compound & symmetry & method & remark & energy of mixing from ScTaO4 and InTaO4 in the Cmc21 structure [meV/atom] \\
\hline
InO$_{8}$ScTa$_{2}$ & Cm & PBEsol & doubtful: the cell and its end members may not have kept one structure & 12.38 \\